SrLaScZrO6 (space group Pc) / r²SCAN / formation energy -3.72 eV per atom